First-principles data

Q: What does BLYP give for Mn₂LaSi₂C (P4/mmm) (spin-unpolarized)?
A: The density of states within about 0.4 eV of the Fermi energy is 0.784 states/eV per atom and the energy relative to the FM-initialized state is 1.87 meV per Mn atom.

Q: What does AM05 give for LaHg₂NaP₂ (P3̄m1)?
A: The density of states within about 0.2 eV of the Fermi energy is 0.311 states/eV per atom.